First-principles data

MnCo$_2$Ga$_8$ (110) in Cmmm, No. 65, 6.4 Å film | DFT (r2SCAN) (remark: doubtful: it includes the strain energy of another functional's geometry) | specific surface energy: 1.2 J m⁻²
ScZrTi$_2$P$_2$ (100) in I4mm, No. 107, 5.5 Å film | HSE12s (remark: doubtful: it includes the strain energy of another functional's geometry) | specific surface energy: 2.1 J m⁻²
TiPtGa (11$\bar{2}$0) in P6$_3$/mmc, No. 194, 8.7 Å film | HSEsol (remark: doubtful: it includes the strain energy of another functional's geometry) | specific surface energy: 2.2 J m⁻²
Ge3SSeTe in Cm, (010) surface, 5.9 Å film | PET-OMat-S (machine-learned potential) | specific surface energy: 0.3 J m⁻²